rhombohedral Ta2VSe2S4 (space group R3m, rhombohedral) | r2SCAN+rVV10 | vanadium site moment 1.04 Bohr magnetons
tetragonal Rb2CuMgF6 (space group P4/mmm, tetragonal) | DFT (r2SCAN) | copper site moment 0.77 Bohr magnetons
hexagonal Mg2RuGa3 (space group P63/mmc, hexagonal) | DFT (r2SCAN) | ruthenium site moment 0.29 Bohr magnetons
monoclinic RbFeIrO6 (space group C2, monoclinic) | r2SCAN+U | iron site moment 3.19 Bohr magnetons | iridium site moment -0.60 Bohr magnetons
cubic Y6In2N (space group Fm-3m, cubic) | DFT (r2SCAN) | yttrium site moment 0.03 Bohr magnetons
Sc6FeCo (space group I4/mmm) | DFT (r2SCAN) | iron site moment 1.62 Bohr magnetons | cobalt site moment 1.34 Bohr magnetons
Sr2CoNpO6 (space group P21/c) | r2SCAN+U | cobalt site moment 2.57 Bohr magnetons | neptunium site moment 1.13 Bohr magnetons
monoclinic Rb2TlPuCl6 (space group P21/c, monoclinic) | r2SCAN+U | plutonium site moment 4.71 Bohr magnetons
orthorhombic BiNpPuO2 (space group Cmcm, orthorhombic) | DFT (r2SCAN) | bismuth site moment -0.12 Bohr magnetons | neptunium site moment 3.21 Bohr magnetons | plutonium site moment 4.29 Bohr magnetons | oxygen site moment -0.05 Bohr magnetons
trigonal CoS2O6F2 (space group P-3, trigonal) | r2SCAN+U+rVV10 | cobalt site moment 2.65 Bohr magnetons
monoclinic MgV2Se4 (space group C2/m, monoclinic) | DFT (r2SCAN) | vanadium site moment 1.87 Bohr magnetons
trigonal Cs3MoCl6 (space group P-31c, trigonal) | r2SCAN+U+rVV10 | molybdenum site moment 2.18 Bohr magnetons